Q: What does r2SCAN+rVV10 give for the (105) face of Hf2ZrGeO8 (space group I-42m, no. 121)?
A: The surface energy γ is 1.88 J/m².